formula, space group, case, theory, atomic spin population (Voronoi partitioning) [electrons], PAW-sphere s spin population of the atom [electrons], net p-electron spin within the atom's projector augmented-wave sphere [electrons], d-projected spin magnetization within the atom's PAW sphere [electrons]
diamond cubic Si, Fd-3m, "interstitial Fe next to interstitial H, charge +2, spin 3/2, about Cs symmetry, nucleus: Si with 1 H at 1.59 Å, 3 Si at 2.34 to 2.41 Å and 1 Fe at 2.47 Å, 2.47 Å from the atom with the most spin", DFT-HSE06, 0.007, 0.002, 0.006, -0.001
4H-SiC, -, "Cl–vacancy complex (Cl(C)–V(C)), 4H polytype, charge +2, spin 1/2, on the quasi-cubic site of C and the quasi-cubic site of C, about C1 symmetry, nucleus: Si with 4 C at 1.88 to 1.89 Å, 6.25 Å from the atom with the most spin", DFT-HSE06, 0.014, 0.002, 0.006, 0.002